Bi₂O₂(SO₄) (C2/c, #15) / LDA / magnetic moment per atom 0.00 μB/atom
LiFe₄ScO₈ (R3m, #160) / r²SCAN / magnetic moment per atom 0.71 μB/atom
Pb₂ZnOsO₆ (C2/m, #12) / r²SCAN / calculated band gap 0.00 eV
LuAcWO₆ (P-31c, #163) / r²SCAN / volume per atom 15.2 Å3/atom
MnCrF₄ (I4₁md, #109) / r²SCAN / maximum magnetic moment on an individual atom 4.22 Bohr magnetons / magnetisation μ_0M 0.15 T / magnetic energy difference ΔE = E_other − E_FM (lowest-energy other order) -10 meV per magnetic atom
MgC2O4 (P21/c) / r²SCAN / magnetic moment per atom 0.00 μB/atom
Sc2GeF8 (Cc) / r2SCAN+rVV10 / volume per atom 15.8 Å3/atom
CsNi₃Se₄ (P6/mmm, #191) / r²SCAN / magnetic moment per atom 0.00 μB/atom